Calculated properties

We ran r²SCAN on In3Al3Sb5As (P3m1) and found that its theoretical smallest direct gap is 0.186 eV.

We ran HISS+SOC on LaRhP (I41md) ([110] axis strained uniaxially by -1.6%) and found that its volume is 20.1 Å³ per atom.

When BaSr5SSe3Te2 (Cm) ([100] axis strained uniaxially by -0.8%) is calculated with HSE, the lattice constant a is 19.73 Å, the lattice constant b is 4.543 Å, the lattice constant c is 9.118 Å, the density is 4.586 g/cm³, the mean distance to the nearest neighbour is 3.151 Å and the shortest distance from Ba to its first shell of neighbours is 3.218 Å.

When AlInW2O8 (P-3m1) is calculated with HSE, the energy of formation is -2.17 eV per atom.

We ran rev-vdW-DF2 on W3Te2S4 (P1) and found that its hole mass (harmonic mean over directions) is 1.000 m_e.

We ran r²SCAN on ZrTiAg2Cu2In2 (P-4m2) (in the unit cell of ZrTiPd2Cu2In2) and found that its theoretical band gap is 0.00 eV.

When Zr3N2 (R-3m) ([1-100] axis strained uniaxially by +2.4%) is calculated with PET-MAD-S 1.6 (machine-learned potential) (remark: without LO-TO splitting), the top optical phonon is 460 cm⁻¹.

When Ga5N2P2As (Imm2) is calculated with MACE-MPA-0 (machine-learned potential), the elastic Debye temperature is 369.4 K.